Simulation summary

[RPBE] one Ta adatom on the Co(0001) surface biaxially compressed by 1.5%: adatom–Co bond length (shortest) at the most stable site = 2.27 angstrom, height above the topmost atom of the clean surface at the most stable adsorption site = 1.73 angstrom, Bader charge at the lowest-energy site = 0.70 e, absolute Hirshfeld spin moment of the adatom at its most stable site = 0.74 μB, energy of the hcp hollow relative to the fcc hollow = -0.237 eV
[DFT-PBEsol] single Ru adatom on a coherently strained Co bilayer on a substrate of Rh(111) (remark: functionals disagree on its spin; the added element's arrangement is assumed): minimum adatom–Co distance at the TS of the lowest-barrier hop = 2.26 angstrom, Δz from the clean surface's topmost atom, at the saddle point of the hop with the lowest activation energy = 1.58 angstrom, Bader charge at the transition state for the most favourable hop = -0.17 e, Hirshfeld spin moment (absolute value) of the diffusing adatom at the top of the lowest hopping barrier = 1.87 μB